First-principles data

Calculations on TaV2Fe3 in P4/mmm with r²SCAN yield an absorptive part ε2 of the interband dielectric function averaged from 800 to 2500 nm of 50.
With r²SCAN, we obtain for HfCo2Zn in P4/mmm, No. 123 an absorptive part ε2 of the interband dielectric function averaged from 800 to 2500 nm of 42.